{"formula": "Hg2CaO2", "sg": "C2/m, monoclinic", "xc": "DFT-r2SCAN", "formation energy [eV per atom]": -1.51}
{"formula": "Cd2O(O2)", "sg": "R-3m", "xc": "DFT-r2SCAN", "formation energy [eV per atom]": -0.86}
{"formula": "Co2GdAsN", "sg": "Cmcm, orthorhombic", "xc": "DFT-r2SCAN", "formation energy [eV per atom]": -0.76}
{"formula": "Cu6RbO8", "sg": "Pmmm, orthorhombic", "xc": "DFT-r2SCAN", "formation energy [eV per atom]": -0.79}
{"formula": "CrScO4Cl", "sg": "P-1, triclinic", "xc": "DFT-r2SCAN", "formation energy [eV per atom]": -2.39}
{"formula": "Ni2Pd3Te5Se5", "sg": "Pca21", "xc": "r2SCAN+rVV10", "formation energy [eV per atom]": -0.28}
{"formula": "Ti7C6", "sg": "R-3", "xc": "DFT-r2SCAN", "formation energy [eV per atom]": -0.99}
{"formula": "Pd3AgS4", "sg": "P2/m, monoclinic", "xc": "DFT-r2SCAN", "formation energy [eV per atom]": -0.35}